{"compound": "W4Mn3", "space_group": "P6/mmm, No. 191", "method": "r2SCAN", "CIELAB lightness L*": 81, "redness (a*)": 0.00, "CIELAB b*": 3, "chroma in the CIE L*a*b* colour space": 3}
{"compound": "Ti4TaN4", "space_group": "I4/m, No. 87", "method": "r2SCAN", "CIELAB lightness L*": 85, "redness (a*)": 0.00, "CIELAB b*": 6, "chroma in the CIE L*a*b* colour space": 6}
{"compound": "ScRh6Sb4", "space_group": "P-6m2, No. 187", "method": "r2SCAN", "CIELAB lightness L*": 76, "redness (a*)": -1, "CIELAB b*": 2, "chroma in the CIE L*a*b* colour space": 2}
{"compound": "Hf2Pt3Ag", "space_group": "P4mm, No. 99", "method": "r2SCAN", "CIELAB lightness L*": 68, "redness (a*)": -3, "CIELAB b*": -5, "chroma in the CIE L*a*b* colour space": 6}